DFT results

harmonic transition-state theory on optB88-vdW//rev-vdW-DF2 predicts that RhCl(CO)2* + Si* → Rh(CO)2* + SiCl* on Rh(111) (9.9 Si/nm² precoverage) (1.01 nm² cell) (remark: the same calculation in rev-vdW-DF2 missed its lab check on clean surfaces' barriers; a pose with a barely broken bond is lower; an adsorbed state may be short-lived; it may split as it lands; the surface itself rearranges; the path may rise further; only an estimate, as no saddle converged; may be too fast, as any rise to the separated fragments isn't counted) has a log10 of the forward rate constant in s⁻¹ (200 °C, per site at unit coverages) of 13.0, a log10 of the forward rate constant in s⁻¹ (300 °C, per site at unit coverages) of 13.1 and a log10 of the forward rate constant in s⁻¹ (400 °C, per site at unit coverages) of 13.1.

harmonic transition-state theory on optB88-vdW//rev-vdW-DF2 predicts that the reaction SiF3I* → SiF2I* + F* on Si/Ti-terminated C54-TiSi2(131) (axes a < b < c) (remark: the same calculation in rev-vdW-DF2 missed its lab check on barriers; DFT didn't follow the whole path) has a log10 of the forward rate constant in s⁻¹ (200 °C) of 7.7, a log10 of the forward rate constant in s⁻¹ (300 °C) of 8.5, a log10 of the forward rate constant in s⁻¹ (400 °C) of 9.0, a log10 of the backward rate constant in s⁻¹ (300 °C, per site at unit coverages) of -8.3 and a log10 of the reaction probability per collision from the gas (300 °C) of -0.2.

harmonic transition-state theory on RPBE//rev-vdW-DF2 gives the reaction SiIN(C(CH3)(NCH3))(CH3)* → SiN(C(CH3)(NCH3))(CH3)* + I* on Co/Si-terminated CoSi(100) (remark: an adsorbate has partly split; close to its periodic image, so may depend on the cell's size) a log10 of the forward rate constant in s⁻¹ (200 °C) of 8.8, a log10 of the forward rate constant in s⁻¹ (300 °C) of 9.5 and a log10 of the forward rate constant in s⁻¹ (400 °C) of 10.1.

harmonic transition-state theory on RPBE//rev-vdW-DF2 predicts that the reaction Al(C2H5)2Br* → Al(C2H5)Br* + C2H5* on Al/Sc-terminated Al3Sc(111) has a log10 of the forward rate constant in s⁻¹ (200 °C) of 5.4, a log10 of the forward rate constant in s⁻¹ (300 °C) of 6.6, a log10 of the forward rate constant in s⁻¹ (400 °C) of 7.4, a log10 of the backward rate constant in s⁻¹ (300 °C, per site at unit coverages) of 6.2 and a log10 of the reaction probability per collision from the gas (300 °C) of -6.5.

harmonic transition-state theory on r2SCAN+rVV10//rev-vdW-DF2 predicts that the reaction Co(acac)2* → Co(CH3C(O)CHC(CH2)O)(acac)* + H* on Si-terminated CoSi2(111) (acac: acetylacetonate) (remark: the same calculation in rev-vdW-DF2 missed its lab check on barriers; may be bound too weakly, as this method favours another spin) has a log10 of the forward rate constant in s⁻¹ (200 °C) of 8.2, a log10 of the forward rate constant in s⁻¹ (300 °C) of 9.3, a log10 of the forward rate constant in s⁻¹ (400 °C) of 10.0, a log10 of the backward rate constant in s⁻¹ (300 °C, per site at unit coverages) of 5.0 and a log10 of the reaction probability per collision from the gas (300 °C) of 0.0.

harmonic transition-state theory on RPBE//rev-vdW-DF2 gives the reaction HCOOH* + O* → HCOO* + OH* on Mo(321) a log10 of the forward rate constant in s⁻¹ (200 °C, per site at unit coverages) of 9.0, a log10 of the forward rate constant in s⁻¹ (300 °C, per site at unit coverages) of 9.6, a log10 of the forward rate constant in s⁻¹ (400 °C, per site at unit coverages) of 9.9 and a log10 of the backward rate constant in s⁻¹ (300 °C, per site at unit coverages) of 1.9.

harmonic transition-state theory on r2SCAN+rVV10//rev-vdW-DF2 predicts that the reaction Si2* → 2 Si* on Ni-terminated δ-Ni2Si(100) (axes b < a < c) (remark: the same calculation in rev-vdW-DF2 missed its lab check on barriers; the saddle has no imaginary mode on a rigid slab) has a log10 of the forward rate constant in s⁻¹ (200 °C) of 7.9, a log10 of the forward rate constant in s⁻¹ (300 °C) of 8.8 and a log10 of the forward rate constant in s⁻¹ (400 °C) of 9.4.

harmonic transition-state theory on optB88-vdW//rev-vdW-DF2 predicts that the dissociation of adsorbed cyclo[CH2CHCHCHCHCH] into adsorbed C6H6 and H on the W(110) surface (remark: the same calculation in rev-vdW-DF2 missed its lab check on barriers) has a log10 of the forward rate constant in s⁻¹ (200 °C) of 12.7, a log10 of the forward rate constant in s⁻¹ (300 °C) of 12.8, a log10 of the forward rate constant in s⁻¹ (400 °C) of 12.9 and a log10 of the backward rate constant in s⁻¹ (300 °C, per site at unit coverages) of 4.2.